hybrid DFT (HSE06) gives the (010) facet of La3NPSb (space group P2_1/m) (slab thickness = 12.9 Å) a CBM depth below vacuum of 2.40 eV.
PET-OMat-S (machine-learned potential) gives Be2Zn3SSe4 (space group Imm2) a bulk modulus K of 65 GPa.
r²SCAN+SOC predicts that Cl replacing P (next to 4 Sc, 4 Ti and 1 Zr) in ScZrTi2P2 (space group I4mm) (site fraction 1/10) (remark: doubtful: it includes the strain energy of another functional's geometry) has a substitution energy of 1.67 eV.
DFT (r2SCAN) gives Sb replacing S (site 3 of 7) in a sheet of ordered WS1.4Se0.6 (site fraction 1/14) a valence band maximum below the vacuum level of 5.53 eV.
DFT (r2SCAN) gives the (100) facet of Ta3W2Mo (space group P2/m) (slab thickness = 11.2 Å) a mean density of states in a window of roughly ±0.2 eV centred on EF of 0.893 states/eV per atom.
DFT (LDA) gives Se substituting for Sb (site 2 of 2) in B6P3AsSb2 (space group Cm) (1 in 12) (remark: doubtful) a total spin magnetic moment of the cell of 0.108 μ_B and a largest local magnetic moment (spin contribution) of 0.054 μ_B.
DFT (r2SCAN) predicts that FrNaLiP (space group Pmn2_1) has a formation energy per atom of -0.46 eV per atom.
hybrid DFT (HSE06) gives the (10-10) surface of Hf5MoN6 (space group P-62m) (9.2 Å film) a calculated VBM–CBM gap of 0.00 eV.